Calculated properties

PBE+D3(BJ) gives In2Al3As5 (C2) a conduction-band effective mass of 0.07 m_e.
PBE+D3(BJ) gives a sheet of Bi2Sb4Te9 (C2/m) (1 layer) a conduction-band effective mass of 0.10 m_e.
DFT (r2SCAN) predicts that a sheet of H2NiO2 (P-3m1) (1 layer) has a conduction-band effective mass of 0.72 m_e.
DFT (PBE) gives monoclinic ordered Ga0.8Al0.2As (Cm) a conduction-band effective mass of 0.03 m_e.
PW91 predicts that monoclinic ordered CaMg0.5Cd0.5Si2O6 (C2) has a conduction-band effective mass of 0.44 m_e.
DFT (LDA) predicts that trigonal ordered In0.25Ga0.75Se0.25S0.75 (P3m1) has a conduction-band effective mass of 0.14 m_e.
GLLB-SC gives a sheet of orthorhombic GeS (Pnma) (3 layers) (remark: doubtful) a conduction-band effective mass of 1.66 m_e.
optB88-vdW predicts that monoclinic GeHfIn4O14Si2 (Cm) has a conduction-band effective mass of 0.34 m_e.
DFT (PBE) gives orthorhombic Al5AsGaP5 (Pmm2) a conduction-band effective mass of 0.32 m_e.
GLLB-SC predicts that rhombohedral GeHf5N8 (R-3m) has a conduction-band effective mass of 0.33 m_e.
DFT (LDA) gives rhombohedral InO3Sc (R-3) a conduction-band effective mass of 0.43 m_e.
PBEsol+U predicts that orthorhombic ordered Na0.25Li0.75CuO (Imm2) (remark: doubtful) has a conduction-band effective mass of 0.71 m_e.
DFT (LDA) predicts that monoclinic ordered W0.5Mo0.5S2 (Cm) (remark: doubtful) has a conduction-band effective mass of 0.64 m_e.
DFT (r2SCAN) predicts that orthorhombic AgGaMg2S2Se2 (Pmn21) has a conduction-band effective mass of 0.21 m_e.
DFT (PBEsol) gives rhombohedral ordered Mg0.5Zn0.5HfO3 (R3) a conduction-band effective mass of 0.45 m_e.
DFT (PBE) gives trigonal AgCr2O8Rb3 (P-3m1) (remark: doubtful) a conduction-band effective mass of 7.67 m_e.
MS2 gives monoclinic Ge2N4Sn (P21/m) a conduction-band effective mass of 0.18 m_e.
r2SCAN+rVV10 gives rhombohedral Bi2GeSe2Te2 (R3m) (remark: doubtful: the gap is so narrow that the bands may be inverted) a conduction-band effective mass of 0.24 m_e.
DFT (PBEsol) predicts that monoclinic ordered Sn0.5Si0.5Ge2N4 (C2/m) has a conduction-band effective mass of 0.22 m_e.
DFT (PBEsol) gives In2Al8P5As5 (Cm) a conduction-band effective mass of 0.34 m_e.
AM05 gives KLaZr2O6 (I-42m) a conduction-band effective mass of 2.72 m_e.
MS2 predicts that an ultrathin sheet of Pt3S4Se2 has a conduction-band effective mass of 0.38 m_e.
DFT (PBE) gives orthorhombic AsMg3P (Cmme) a conduction-band effective mass of 0.29 m_e.
optB88-vdW gives tetragonal Ba2CaO12PbTi4 (I4mm) (remark: doubtful) a conduction-band effective mass of 0.64 m_e.